ScIrB<sub>4</sub> (space group No. 55)
functional: r2SCAN meta-GGA
quadrupole coupling size (Ir): 72.6 MHz
highest NQR line (Ir): 38.2 MHz

PaOBr (space group No. 10)
functional: r2SCAN+rVV10
electrons per atom (filled shells, Br 4p): 5.2
band centre from the valence band top (filled shells, Br 4p): -4.81 eV

Bi<sub>2</sub>FeO(SeO<sub>3</sub>)<sub>2</sub>Cl<sub>3</sub> (space group No. 11)
functional: r2SCAN+SOC
magnetic anisotropy constant: 0.039 MJ/m³
magnetic anisotropy energy: 0.060 meV per magnetic atom

Cu<sub>2</sub>HgSiTe<sub>2</sub>Se<sub>2</sub> (space group No. 5)
functional: r2SCAN+rVV10
field gradient Vzz (Hg): 11.7 ×10²¹ V/m²
field gradient's asymmetry (Hg): 0.30